{"formula": "corundum-type Mg4O9Ta2", "sg": "P-3c1, no. 165", "xc": "r2SCAN", "depth of the self-trapped hole's level [eV]": 2.25, "hole self-trapping energy [eV]": 0.86}
{"formula": "cubic ordered MgSe0.875S0.125", "sg": "F-43m, no. 216", "xc": "r2SCAN", "depth of the self-trapped hole's level [eV]": 0.61, "hole self-trapping energy [eV]": 0.09}
{"formula": "triclinic CeHf3O8", "sg": "P1, no. 1", "xc": "r2SCAN", "depth of the self-trapped hole's level [eV]": 1.48, "hole self-trapping energy [eV]": 0.567}
{"formula": "t-LaO4V", "xc": "r2SCAN", "depth of the self-trapped hole's level [eV]": 0.99, "hole self-trapping energy [eV]": 0.40, "depth of the level of a hole self-trapped on O [eV]": 0.99}
{"formula": "triclinic CaGe2O5", "xc": "r2SCAN", "depth of the self-trapped hole's level [eV]": 2.08, "hole self-trapping energy [eV]": 0.87}
{"formula": "monoclinic HRb3S2", "sg": "P2_1/c, no. 14", "xc": "r2SCAN+rVV10", "depth of the self-trapped hole's level [eV]": 0.86, "hole self-trapping energy [eV]": 0.37}
{"formula": "LaSeS5", "sg": "P1", "xc": "r2SCAN+rVV10", "depth of the self-trapped hole's level [eV]": 0.61, "hole self-trapping energy [eV]": 0.17}
{"formula": "wolframite-type O4ScTa", "xc": "r2SCAN", "depth of the self-trapped hole's level [eV]": 1.75, "hole self-trapping energy [eV]": 0.59}
{"formula": "rhombohedral CaK2O6Se2", "sg": "R-3m, no. 166", "xc": "r2SCAN+rVV10", "depth of the self-trapped hole's level [eV]": 1.98, "hole self-trapping energy [eV]": 0.794}
{"formula": "cubic ordered In0.75Al1.25O3", "sg": "Ia-3d, no. 230", "xc": "r2SCAN", "depth of the self-trapped hole's level [eV]": 2.26, "hole self-trapping energy [eV]": 0.731}
{"formula": "double perovskite Ca3O6W", "xc": "r2SCAN", "depth of the self-trapped hole's level [eV]": 2.24, "hole self-trapping energy [eV]": 0.90, "depth of the level of a hole self-trapped on O [eV]": 2.24}
{"formula": "rhombohedral BiNaO6Ti2", "sg": "R3, no. 146", "xc": "r2SCAN", "depth of the self-trapped hole's level [eV]": 1.30, "hole self-trapping energy [eV]": 0.561}
{"formula": "beta-BiO4Ta", "xc": "r2SCAN", "depth of the self-trapped hole's level [eV]": 1.00, "hole self-trapping energy [eV]": 0.30}
{"formula": "hexagonal Ba4O9Ta2", "sg": "P6_3/m, no. 176", "xc": "r2SCAN+rVV10", "depth of the self-trapped hole's level [eV]": 2.50, "hole self-trapping energy [eV]": 0.95, "depth of the level of a hole self-trapped on O [eV]": 2.50}
{"formula": "tetragonal ordered Ge0.5Si0.5S2", "sg": "I-4, no. 82", "xc": "r2SCAN+rVV10", "depth of the self-trapped hole's level [eV]": 0.48, "hole self-trapping energy [eV]": 0.03}
{"formula": "tetragonal O5SiSr3", "sg": "I4/mcm, no. 140", "xc": "r2SCAN", "depth of the self-trapped hole's level [eV]": 1.88, "hole self-trapping energy [eV]": 0.78, "depth of the level of a hole self-trapped on O [eV]": 1.88}
{"formula": "cubic CaO3Si perovskite", "sg": "Pm-3m, no. 221", "xc": "r2SCAN", "depth of the self-trapped hole's level [eV]": 1.28, "hole self-trapping energy [eV]": 0.208}
{"formula": "Mg3ZnS4", "sg": "I-42m", "xc": "r2SCAN", "depth of the self-trapped hole's level [eV]": 0.66, "hole self-trapping energy [eV]": 0.01}
{"formula": "orthorhombic Bi2O5Ti", "sg": "Cmc2_1, no. 36", "xc": "r2SCAN", "depth of the self-trapped hole's level [eV]": 1.20, "hole self-trapping energy [eV]": 0.428}
{"formula": "tausonite (O3SrTi)", "xc": "r2SCAN", "depth of the self-trapped hole's level [eV]": 0.88, "hole self-trapping energy [eV]": 0.15}
{"formula": "cubic Ba2CaO6Te", "sg": "Fm-3m, no. 225", "xc": "r2SCAN+rVV10", "depth of the self-trapped hole's level [eV]": 1.66, "hole self-trapping energy [eV]": 0.44}
{"formula": "Al2MgO4 spinel", "sg": "Fd-3m, no. 227", "xc": "r2SCAN", "depth of the self-trapped hole's level [eV]": 2.09, "hole self-trapping energy [eV]": 0.673}
{"formula": "orthorhombic Ba5Ga6O14", "sg": "Cmc2_1, no. 36", "xc": "r2SCAN", "depth of the self-trapped hole's level [eV]": 1.86, "hole self-trapping energy [eV]": 0.81, "depth of the level of a hole self-trapped on O [eV]": 1.86}
{"formula": "hexagonal O2RbSc", "sg": "P6_3/mmc, no. 194", "xc": "r2SCAN", "depth of the self-trapped hole's level [eV]": 1.51, "hole self-trapping energy [eV]": 0.49, "depth of the level of a hole self-trapped on O [eV]": 1.51}
{"formula": "rhombohedral AlMgNO", "sg": "R3m, no. 160", "xc": "r2SCAN+rVV10", "depth of the self-trapped hole's level [eV]": 1.21, "hole self-trapping energy [eV]": 0.26}
{"formula": "orthorhombic Li2S3Si", "sg": "Cmc2_1, no. 36", "xc": "r2SCAN", "depth of the self-trapped hole's level [eV]": 1.12, "hole self-trapping energy [eV]": 0.27}
{"formula": "monoclinic Cl8In2Mg3", "sg": "C2/m, no. 12", "xc": "r2SCAN+rVV10", "depth of the self-trapped hole's level [eV]": 2.32, "hole self-trapping energy [eV]": 0.98, "hole hopping barrier [eV]": 0.418}
{"formula": "CaTe3O8", "sg": "C2/c", "xc": "r2SCAN", "depth of the self-trapped hole's level [eV]": 1.29, "hole self-trapping energy [eV]": 0.414}
{"formula": "monoclinic B4Ga8O18", "sg": "Cm, no. 8", "xc": "r2SCAN", "depth of the self-trapped hole's level [eV]": 2.52, "hole self-trapping energy [eV]": 1.181}
{"formula": "Ca2MgSi2O7", "sg": "P-421m", "xc": "r2SCAN", "depth of the self-trapped hole's level [eV]": 2.88, "hole self-trapping energy [eV]": 1.202}
{"formula": "trigonal O6SiSrTe", "sg": "P312, no. 149", "xc": "r2SCAN", "depth of the self-trapped hole's level [eV]": 2.27, "hole self-trapping energy [eV]": 0.924}
{"formula": "orthorhombic Ca2InN4P", "sg": "Pmn2_1, no. 31", "xc": "r2SCAN", "depth of the self-trapped hole's level [eV]": 0.60, "hole self-trapping energy [eV]": 0.15}